{"compound": "O vacancy near the monoclinic-HfO2(001)/amorphous-SiO2 interface", "system": "defect depth 0.7 Å from interface 1, host m-HfO2", "method": "hybrid DFT (HSE06)", "remark": "one site in one model; a metastable level; the defect moves or rebonds away from this site; its rebonding leaves an atom further out short of a bond; this method missed its lab check", "(+1/0) charge transition level above the VBM of monoclinic HfO2 [eV]": 4.37}